- rutile titania, Ti vacancy (V_Ti), charge -1, spin 1/2, about C1 symmetry, nucleus: Ti with 6 O at 1.80 to 2.37 Å, 3.23 Å from the atom with the most spin: HSE06 (remark: this charge is never the stable one; the state is in doubt) d-orbital spin population in the atom's PAW sphere -0.002 electrons